MgScAlS4 in Imma, orthorhombic
functional: r²SCAN
hole effective mass along a: 0.76 m₀
hole mass parallel to the c-axis: 1.0 m₀
effective hole mass parallel to b: 1.8 m₀